SrIn₂P₂ (space group P6₃/mmc) by the Wannier-Mott model (on r2SCAN's masses and permittivity) (remark: by the Wannier-Mott model) => calculated Eb of the optical-gap exciton 0.01 eV
Pt₂PdSi (space group Cmcm), (111) surface plane by DFT (r2SCAN) => surface formation energy 1.6 J/m2
pyrochlore Er₂Hf₂O₇ by hybrid DFT (HSE06) (remark: without spin-orbit coupling) => smallest vertical energy difference, up to 5 eV, between the electron band and the next band near the conduction band edge in HSE06 2.34 eV
Ca3Ti2O7 (space group Cmc21) by HSEsol => E_form -3.3 eV per atom; vs measured: formation enthalpy -3999.1 kJ/mol (298 K)
Bi₂ZrO₅ (space group Pnma) by G₀W₀@r2SCAN (with r2SCAN's spin-orbit coupling added) => calculated min. direct gap (G0W0, incl. SOC) 2.30 eV, calculated ΔEg (direct minus fundamental, SOC-corrected G0W0) 0.00 eV
CaZrNi₂As₂ (space group P3̄m1) by r2SCAN, Reuss's bound at 300 K => bulk modulus in the Reuss approximation at T = 300 K from the r2SCAN meta-GGA 98.8 GPa
In₄Te₃ (space group Pnnm), Na interstitial defect (Naᵢ) by the study of a defect (r2SCAN+rVV10, against HSE06's band edges) => defect formation enthalpy at mid-gap EF under the growth conditions most favourable to the defect 0.86 eV, interstitial E_f at EF = Eg/2 (elemental chemical potential) -0.45 eV
Rb₂AgVS₄ (space group Fddd) by r2SCAN+rVV10 => K0 21 GPa
ordered Cd₀.₂₅Zn₀.₇₅S (space group P4̄3m) by G₀W₀@r2SCAN, before the exciton => calculated G₀W₀ quasiparticle gap (excitonic effects neglected) 3.27 eV
AgAl₂ (space group I4/mcm) by DFT (r2SCAN) => shear modulus μ 17 GPa, Young's modulus 49 GPa
double perovskite Sr₂FeWO₆, gap: HSE06, wavelength: 589, thickness: 500 by r2SCAN+U with independent particles and HSE06's gap => spread in the absorption edge across light polarizations 0.27 eV, abs. coeff. (589 nm) 0.62 per μm, theoretical maximum solar cell efficiency for a film 500 nm thick 16.7 %, IPA optical dielectric constant 4.86
NaZr₃Te₆ (space group P3̄1m) by r2SCAN+rVV10 => calculated density 5.56 g/cm3, energy relative to competing phases -1 meV/atom, cohesive energy 4.50 eV per atom, total density of states (TDOS) at EF 0.38 per eV per atom